When orthorhombic Ce-Ni-Sn compound Ce₂Ni₂Sn in Immm, No. 71 is calculated with DFT-PBE, the calculated band-gap energy is 0.0 eV.

When rhombohedral Na₂TaNbO₆ (sodium tantalum niobium oxide) in R3, No. 146 (start: r²SCAN) is calculated with G₀W₀@r2SCAN, the smallest direct energy gap from single-shot GW with r²SCAN orbitals and eigenvalues is 6.57 eV and the difference between the direct and fundamental band gaps (G0W0 from r2SCAN) is 0.00 eV.

When monoclinic BaPb₂O₃ (barium lead oxide) in Cm, No. 8 is calculated with r2SCAN+rVV10, the ΔHf is -1.7 eV/atom.

We ran DFT-r2SCAN on Ba2SiS4 in P21/m and found that its V/N is 27 A^3/atom.

When hexagonal CeRh₃B₂ (cerium rhodium boride) in P6/mmm, No. 191 is calculated with DFT-r2SCAN, the shear modulus is 106.3 GPa and the modulus of elasticity in tension is 275 GPa.

We ran r2SCAN+U+rVV10 on monoclinic MnFeO(PO₄) in C2/c, No. 15 and found that its maximum local magnetic moment is 4.16 Bohr magnetons, its magnetization is 0.00 T and its energy gain of the FM state over the most stable alternative spin configuration is -120.5 meV per magnetic atom.

When Na2CuFeO4 in R-3m is calculated with r2SCAN+U, the ΔHf is -1.5 eV/atom.

We ran DFT-r2SCAN on monoclinic Ta₂O₃Cl₄ in C2/m, No. 12 and found that its density ρ is 4.56 g/cc, its energy above the convex hull of competing phases is 16 meV atom⁻¹ and its atomisation energy per atom is 5.59 eV/atom.

When rhombohedral LuCrSe₃ (lutetium chromium selenide) in R3c, No. 161 is calculated with r2SCAN+rVV10, the ΔHf is -1.4 eV/atom.

When orthorhombic Sr₅NbN₅ (strontium niobium nitride) in Pbcm, No. 57 is calculated with DFT-HSE06, the calculated Eg (direct) is 1.52 eV, the density ρ is 4.66 g/cc and the energy above the convex hull of competing phases is 104 meV atom⁻¹.

When hexagonal Hf-Ir compound HfIr₂ in P6₃/mmc, No. 194 is calculated with DFT-r2SCAN, the density ρ is 18.84 g/cc, the atomisation energy per atom is 7.60 eV/atom and the total density of states (TDOS) at EF is 1.351 per eV per atom.

When monoclinic AsO₂Cl₃ in C2/c, No. 15 is calculated with r2SCAN+D4, the density ρ is 2.46 g/cc.

We ran r2SCAN+rVV10 on monoclinic Ba₂BiO₃I in P2₁/m, No. 11 and found that its density ρ is 6.03 g/cc, its energy above the convex hull of competing phases is 29 meV atom⁻¹ and its atomisation energy per atom is 4.69 eV/atom.

We ran DFT-r2SCAN on TbAgO2 in R-3m (remark: 4f levels left out) and found that its calculated band-gap energy is 2.8 eV.

We ran r2SCAN+rVV10 on orthorhombic LiFeScS₃ (lithium iron scandium sulfide) in Cmc2₁, No. 36 and found that its calculated band-gap energy is 0.6 eV.

When monoclinic CsSbS₂ in C2/c, No. 15 is calculated with DFT-r2SCAN, the density ρ is 3.56 g/cc, the energy above the convex hull of competing phases is 10 meV atom⁻¹ and the atomisation energy per atom is 3.16 eV/atom.

We ran DFT-r2SCAN on monoclinic LiFeF₄ (lithium iron fluoride) in C2, No. 5 and found that its ΔHf is -2.8 eV/atom.

We ran DFT-r2SCAN on LuAlB2O6 in C2/c and found that its density ρ is 6.28 g/cc, its energy above the convex hull of competing phases is 32 meV atom⁻¹ and its atomisation energy per atom is 6.86 eV/atom.

When Pd2OF2 in C2/c is calculated with DFT-r2SCAN, the density ρ is 6.14 g/cc, the energy above the convex hull of competing phases is 292 meV atom⁻¹ and the atomisation energy per atom is 3.35 eV/atom.

We ran DFT-PBE on tetragonal Cs-Sr-Ca-Bi compound Cs₂SrCaBi₂ in P-4m2, No. 115 and found that its V/N is 49 A^3/atom.

We ran r2SCAN+rVV10 on hexagonal Ba₂AuN (barium gold nitride) in P6₃/mmc, No. 194 and found that its energy above the convex hull of competing phases is 32 meV atom⁻¹.

We ran DFT-r2SCAN on rhombohedral Y-Rh-Ga compound Y₂Rh₃Ga in R-3m, No. 166 and found that its bulk elastic modulus is 141 GPa.

We ran DFT-r2SCAN on orthorhombic K₂PdPo₂ in Immm, No. 71 and found that its density ρ is 5.70 g/cc, its energy above the convex hull of competing phases is -11 meV atom⁻¹ and its atomisation energy per atom is 2.81 eV/atom.

We ran r2SCAN+U on triclinic Ni₄MnO₈ (nickel manganese oxide) in P1, No. 1 and found that its ΔHf is -1.1 eV/atom.